Computed values

[HSE06 on r²SCAN geometries] In-Ga-O in the amorphous phase (In:Ga at. ratio 2:1), In atom (neighbours O at 2.04, 2.10, 2.11 and 2.14 Å; nearest metal Ga at 3.38 Å; 4.35 Å from the defect) at an O vacancy (charge +1; the missing O was bonded to 2 In and 1 Ga; nearest metals In at 2.0 Å, Ga at 2.0 Å, In at 2.0 Å, In at 3.5 Å and In at 3.9 Å) (remark: not checked against measurements; a learned potential made the glass; the structure isn't a minimum in HSE06; it may ionize in a larger cell; this method's Ga and In couplings were 30 to 70% too small in two measured radicals; the isotropic part lacks core polarization; this form is never the stable one in HSE06): isotropic ¹¹⁵In hyperfine coupling = 111 MHz, principal ¹¹⁵In hyperfine value (smallest in size) = 110 MHz, principal ¹¹⁵In hyperfine value (middle in size) = 110 MHz, principal ¹¹⁵In hyperfine value (largest in size) = 113 MHz
[LAK on r²SCAN geometries] a-InGaZnO (In:Ga:Zn = 5:1:6), In atom (neighbours O at 2.04, 2.08, 2.14, 2.20 and 2.27 Å; nearest metal Zn at 3.19 Å; 5.29 Å from the defect) at an O vacancy (charge +1; the missing O was bonded to 2 In and 2 Zn; nearest metals Zn at 2.1 Å, In at 2.1 Å, Zn at 2.2 Å, In at 2.3 Å and Ga at 3.7 Å) (remark: not checked against measurements; a learned potential made the glass; the structure isn't a minimum in HSE06; it may ionize in a larger cell; the isotropic part lacks core polarization; this form is never the stable one in HSE06): isotropic ¹¹⁵In hyperfine coupling = 80.0 MHz, principal ¹¹⁵In hyperfine value (smallest in size) = 78.0 MHz, principal ¹¹⁵In hyperfine value (middle in size) = 78.0 MHz, principal ¹¹⁵In hyperfine value (largest in size) = 82.0 MHz
[LAK on r²SCAN geometries] a-InGaZnO (In:Ga:Zn = 1:4:1), In atom (neighbours O at 2.02, 2.11, 2.13, 2.15 and 2.29 Å; nearest metal Ga at 2.91 Å; 5.43 Å from the defect) at an O vacancy holding one H (charge 0; as H on metal; the missing O was bonded to 1 In and 2 Ga; nearest metals Ga at 1.7 Å, Ga at 1.9 Å, In at 2.4 Å, Ga at 3.4 Å and Zn at 3.5 Å) (remark: not checked against measurements; a learned potential made the glass; it may ionize in a larger cell; the isotropic part lacks core polarization; this form is never the stable one in HSE06): isotropic ¹¹⁵In hyperfine coupling = 173 MHz, principal ¹¹⁵In hyperfine value (smallest in size) = 170 MHz, principal ¹¹⁵In hyperfine value (middle in size) = 170 MHz, principal ¹¹⁵In hyperfine value (largest in size) = 178 MHz
[r²SCAN] amorphous In-Ga-Zn oxide (In:Ga:Zn = 3:1:1), In atom (neighbours O at 2.14, 2.15, 2.21, 2.26, 2.27 and 2.31 Å; nearest metal Ga at 3.21 Å; 4.72 Å from the defect) at an O vacancy holding one H (charge 0; as H on metal; the missing O was bonded to 3 In; nearest metals In at 2.0 Å, In at 2.1 Å, In at 2.1 Å, Ga at 3.5 Å and In at 3.8 Å) (remark: not checked against measurements; a learned potential made the glass; it may ionize in a larger cell; this method's Ga and In couplings were 30 to 70% too small in two measured radicals; the isotropic part lacks core polarization; this form is never the stable one in HSE06): isotropic ¹¹⁵In hyperfine coupling = 119 MHz, principal ¹¹⁵In hyperfine value (smallest in size) = 116 MHz, principal ¹¹⁵In hyperfine value (middle in size) = 117 MHz, principal ¹¹⁵In hyperfine value (largest in size) = 123 MHz